anti-CdI2-type Ag2F by r2SCAN+rVV10 → majority-minus-minority spin polarisation of the current 0.0 %, rms electron velocity at the Fermi level 10.87 10⁵ m/s, minimum plasma frequency over all directions 2.34 eV, resistivity–mean free path product 23.2 10⁻¹⁶ Ω m², resistivity–mean free path product along the most favorable axis 16.8 10⁻¹⁶ Ω m², worst-axis ρλ product 95.6 10⁻¹⁶ Ω m²
Zn3Pd4I (I4/mmm) by r2SCAN+rVV10 → majority-minus-minority spin polarisation of the current 0.0 %, rms electron velocity at the Fermi level 4.67 10⁵ m/s, minimum plasma frequency over all directions 1.57 eV, resistivity–mean free path product 23.4 10⁻¹⁶ Ω m², resistivity–mean free path product along the most favorable axis 16.9 10⁻¹⁶ Ω m², worst-axis ρλ product 96.4 10⁻¹⁶ Ω m²
MoV2B4 (Immm) by GGA-PBE → majority-minus-minority spin polarisation of the current 0.0 %
La5B2N6 (C2/m) by r2SCAN+rVV10 → majority-minus-minority spin polarisation of the current 0.0 %, rms electron velocity at the Fermi level 4.90 10⁵ m/s, minimum plasma frequency over all directions 1.15 eV, resistivity–mean free path product 64.9 10⁻¹⁶ Ω m², resistivity–mean free path product along the most favorable axis 35.3 10⁻¹⁶ Ω m², worst-axis ρλ product 170.2 10⁻¹⁶ Ω m²
Cs3K4I (R-3m) by r²SCAN → majority-minus-minority spin polarisation of the current 0.0 %, minimum plasma frequency over all directions 0.80 eV, max. eigenvalue of the ω_p tensor 2.93 eV, resistivity–mean free path product 48.7 10⁻¹⁶ Ω m², resistivity–mean free path product along the most favorable axis 34.2 10⁻¹⁶ Ω m², worst-axis ρλ product 313.7 10⁻¹⁶ Ω m²
NiYGe2 (Immm) by r²SCAN → majority-minus-minority spin polarisation of the current 0.0 %, minimum plasma frequency over all directions 2.79 eV, max. eigenvalue of the ω_p tensor 4.46 eV, resistivity–mean free path product 18.1 10⁻¹⁶ Ω m², resistivity–mean free path product along the most favorable axis 14.0 10⁻¹⁶ Ω m², worst-axis ρλ product 29.6 10⁻¹⁶ Ω m²
Na3Cl (P4/mmm) by r2SCAN+rVV10 → majority-minus-minority spin polarisation of the current 0.0 %, rms electron velocity at the Fermi level 8.00 10⁵ m/s, minimum plasma frequency over all directions 1.45 eV, resistivity–mean free path product 25.5 10⁻¹⁶ Ω m², resistivity–mean free path product along the most favorable axis 18.0 10⁻¹⁶ Ω m², worst-axis ρλ product 153.4 10⁻¹⁶ Ω m²
SbTe2 (P-3m1) by r2SCAN+rVV10 → majority-minus-minority spin polarisation of the current 0.0 %, rms electron velocity at the Fermi level 6.53 10⁵ m/s, minimum plasma frequency over all directions 4.98 eV, resistivity–mean free path product 14.2 10⁻¹⁶ Ω m², resistivity–mean free path product along the most favorable axis 12.9 10⁻¹⁶ Ω m², worst-axis ρλ product 14.9 10⁻¹⁶ Ω m²
NaReO3 (Pm-3m) by r²SCAN → majority-minus-minority spin polarisation of the current 0.0 %, minimum plasma frequency over all directions 5.47 eV, max. eigenvalue of the ω_p tensor 5.47 eV, resistivity–mean free path product 10.5 10⁻¹⁶ Ω m², resistivity–mean free path product along the most favorable axis 10.5 10⁻¹⁶ Ω m², worst-axis ρλ product 10.5 10⁻¹⁶ Ω m²
ReTa2 (P-3m1) by r²SCAN → majority-minus-minority spin polarisation of the current 0.0 %, minimum plasma frequency over all directions 6.47 eV, max. eigenvalue of the ω_p tensor 6.54 eV, mean resistivity scaling figure of merit ρ_0λ 9.1 10⁻¹⁶ Ω m², resistivity–mean free path product along the most favorable axis 9.0 10⁻¹⁶ Ω m², worst-axis ρλ product 9.3 10⁻¹⁶ Ω m²
TiO (Fm-3m) by r²SCAN → majority-minus-minority spin polarisation of the current 0.0 %, minimum plasma frequency over all directions 5.64 eV, max. eigenvalue of the ω_p tensor 5.64 eV, resistivity–mean free path product 7.6 10⁻¹⁶ Ω m², resistivity–mean free path product along the most favorable axis 7.6 10⁻¹⁶ Ω m², worst-axis ρλ product 7.6 10⁻¹⁶ Ω m²
ScZrPdN (Cmcm) by r²SCAN → majority-minus-minority spin polarisation of the current 0.0 %, minimum plasma frequency over all directions 2.16 eV, max. eigenvalue of the ω_p tensor 3.93 eV, resistivity–mean free path product 19.8 10⁻¹⁶ Ω m², resistivity–mean free path product along the most favorable axis 12.3 10⁻¹⁶ Ω m², worst-axis ρλ product 32.9 10⁻¹⁶ Ω m²
Cu2Ca2Br (P63/mmc) by r2SCAN+rVV10 → majority-minus-minority spin polarisation of the current 0.0 %, rms electron velocity at the Fermi level 6.20 10⁵ m/s, minimum plasma frequency over all directions 0.84 eV, resistivity–mean free path product 19.4 10⁻¹⁶ Ω m², resistivity–mean free path product along the most favorable axis 13.2 10⁻¹⁶ Ω m², worst-axis ρλ product 322.7 10⁻¹⁶ Ω m²
CuSrPH (P4/nmm) by r²SCAN → majority-minus-minority spin polarisation of the current 0.0 %, minimum plasma frequency over all directions 1.10 eV, max. eigenvalue of the ω_p tensor 4.35 eV, resistivity–mean free path product 18.7 10⁻¹⁶ Ω m², resistivity–mean free path product along the most favorable axis 13.1 10⁻¹⁶ Ω m², worst-axis ρλ product 138.4 10⁻¹⁶ Ω m²
Mo2BaAs2 (Amm2) by r2SCAN+rVV10 → majority-minus-minority spin polarisation of the current 0.0 %, rms electron velocity at the Fermi level 1.95 10⁵ m/s, minimum plasma frequency over all directions 0.76 eV, resistivity–mean free path product 53.5 10⁻¹⁶ Ω m², resistivity–mean free path product along the most favorable axis 25.3 10⁻¹⁶ Ω m², worst-axis ρλ product 124.8 10⁻¹⁶ Ω m²
LaLiGe2 (Pnma) by r²SCAN → majority-minus-minority spin polarisation of the current 0.0 %, minimum plasma frequency over all directions 1.55 eV, max. eigenvalue of the ω_p tensor 2.64 eV, resistivity–mean free path product 47.2 10⁻¹⁶ Ω m², resistivity–mean free path product along the most favorable axis 30.7 10⁻¹⁶ Ω m², worst-axis ρλ product 72.3 10⁻¹⁶ Ω m²
W2Mn2Al11 (P-1) by r²SCAN → majority-minus-minority spin polarisation of the current 0.0 %, minimum plasma frequency over all directions 1.14 eV, max. eigenvalue of the ω_p tensor 2.42 eV, resistivity–mean free path product 59.5 10⁻¹⁶ Ω m², resistivity–mean free path product along the most favorable axis 35.4 10⁻¹⁶ Ω m², worst-axis ρλ product 107.8 10⁻¹⁶ Ω m²
Cd6Cs2As5 (I4/mmm) by r²SCAN → majority-minus-minority spin polarisation of the current 0.0 %, minimum plasma frequency over all directions 0.38 eV, max. eigenvalue of the ω_p tensor 1.96 eV, resistivity–mean free path product 60.7 10⁻¹⁶ Ω m², resistivity–mean free path product along the most favorable axis 41.6 10⁻¹⁶ Ω m², worst-axis ρλ product 745.2 10⁻¹⁶ Ω m²
IrNi2V (Pmmn) by r²SCAN → majority-minus-minority spin polarisation of the current 27 %, minimum plasma frequency over all directions 1.75 eV, max. eigenvalue of the ω_p tensor 2.97 eV, resistivity–mean free path product 17.7 10⁻¹⁶ Ω m², resistivity–mean free path product along the most favorable axis 13.8 10⁻¹⁶ Ω m², worst-axis ρλ product 35.4 10⁻¹⁶ Ω m²
Hf2CuTe6 (Pm) by r2SCAN+rVV10 → majority-minus-minority spin polarisation of the current 0.0 %, rms electron velocity at the Fermi level 10.42 10⁵ m/s, minimum plasma frequency over all directions 0.71 eV, resistivity–mean free path product 37.6 10⁻¹⁶ Ω m², resistivity–mean free path product along the most favorable axis 13.1 10⁻¹⁶ Ω m², worst-axis ρλ product 716.6 10⁻¹⁶ Ω m²
NbZr2Sb (I-42m) by r²SCAN → majority-minus-minority spin polarisation of the current 0.0 %, minimum plasma frequency over all directions 1.97 eV, max. eigenvalue of the ω_p tensor 2.13 eV, resistivity–mean free path product 24.8 10⁻¹⁶ Ω m², resistivity–mean free path product along the most favorable axis 20.8 10⁻¹⁶ Ω m², worst-axis ρλ product 27.4 10⁻¹⁶ Ω m²
ReTi2 (P-3m1) by r²SCAN → majority-minus-minority spin polarisation of the current 0.0 %, minimum plasma frequency over all directions 3.59 eV, max. eigenvalue of the ω_p tensor 5.69 eV, mean resistivity scaling figure of merit ρ_0λ 10.3 10⁻¹⁶ Ω m², resistivity–mean free path product along the most favorable axis 6.0 10⁻¹⁶ Ω m², worst-axis ρλ product 16.0 10⁻¹⁶ Ω m²
RhTe3 (Pnnm) by r2SCAN+D4 → majority-minus-minority spin polarisation of the current 0.0 %, rms electron velocity at the Fermi level 2.19 10⁵ m/s, minimum plasma frequency over all directions 0.46 eV, ħω_p (max) 0.56 eV, resistivity–mean free path product 445.0 10⁻¹⁶ Ω m², resistivity–mean free path product along the most favorable axis 366.0 10⁻¹⁶ Ω m²
Ba2GeS (Pnma) by r2SCAN+rVV10 → majority-minus-minority spin polarisation of the current 0.0 %, rms electron velocity at the Fermi level 2.89 10⁵ m/s, minimum plasma frequency over all directions 0.35 eV, resistivity–mean free path product 256.1 10⁻¹⁶ Ω m², resistivity–mean free path product along the most favorable axis 135.2 10⁻¹⁶ Ω m², worst-axis ρλ product 823.5 10⁻¹⁶ Ω m²
ordered Sr0.5Ca0.5Ga3 (I-4m2) by r2SCAN+rVV10 → majority-minus-minority spin polarisation of the current 0.0 %, rms electron velocity at the Fermi level 6.75 10⁵ m/s, minimum plasma frequency over all directions 1.14 eV, resistivity–mean free path product 26.0 10⁻¹⁶ Ω m², resistivity–mean free path product along the most favorable axis 18.1 10⁻¹⁶ Ω m², worst-axis ρλ product 186.5 10⁻¹⁶ Ω m²
PdTe (R-3m) by r2SCAN+rVV10 → majority-minus-minority spin polarisation of the current 0.0 %, rms electron velocity at the Fermi level 6.75 10⁵ m/s, minimum plasma frequency over all directions 4.55 eV, resistivity–mean free path product 12.0 10⁻¹⁶ Ω m², resistivity–mean free path product along the most favorable axis 11.0 10⁻¹⁶ Ω m², worst-axis ρλ product 14.8 10⁻¹⁶ Ω m²
AlTh (Cmcm) by r2SCAN+rVV10 → majority-minus-minority spin polarisation of the current -3 %, rms electron velocity at the Fermi level 3.98 10⁵ m/s, minimum plasma frequency over all directions 2.93 eV, resistivity–mean free path product 15.8 10⁻¹⁶ Ω m², resistivity–mean free path product along the most favorable axis 9.9 10⁻¹⁶ Ω m², worst-axis ρλ product 23.6 10⁻¹⁶ Ω m²
Zr3Mo3BP2 (P-62m) by r²SCAN → majority-minus-minority spin polarisation of the current 0.0 %, minimum plasma frequency over all directions 2.25 eV, max. eigenvalue of the ω_p tensor 3.07 eV, resistivity–mean free path product 18.5 10⁻¹⁶ Ω m², resistivity–mean free path product along the most favorable axis 13.0 10⁻¹⁶ Ω m², worst-axis ρλ product 23.5 10⁻¹⁶ Ω m²
PtPdLi2 (Pnnm) by r2SCAN+rVV10 → majority-minus-minority spin polarisation of the current 0.0 %, rms electron velocity at the Fermi level 8.49 10⁵ m/s, minimum plasma frequency over all directions 3.24 eV, resistivity–mean free path product 10.3 10⁻¹⁶ Ω m², resistivity–mean free path product along the most favorable axis 6.8 10⁻¹⁶ Ω m², worst-axis ρλ product 35.7 10⁻¹⁶ Ω m²
RhTe2 (Pa-3) by r²SCAN → majority-minus-minority spin polarisation of the current 0.0 %
TiS (P63/mmc) by r2SCAN+rVV10 → majority-minus-minority spin polarisation of the current 0.0 %
GaPdO2 (R-3m) by r2SCAN+rVV10 → majority-minus-minority spin polarisation of the current 0.0 %, rms electron velocity at the Fermi level 7.54 10⁵ m/s, minimum plasma frequency over all directions 1.08 eV, resistivity–mean free path product 24.5 10⁻¹⁶ Ω m², resistivity–mean free path product along the most favorable axis 16.7 10⁻¹⁶ Ω m², worst-axis ρλ product 319.3 10⁻¹⁶ Ω m²